Within r²SCAN, hafnium(IV) selenide (HfSe2) (Pbca, no. 61) is found to have a lowest ω_opt(Γ) (< 0 if imaginary) of 46.39 cm⁻¹.
Within LDA, Ca2 Pt3 Si1 (R-3m, no. 166) (remark: doubtful: it includes the strain energy of another functional's geometry) is found to have an E_f of -1.0 eV per atom.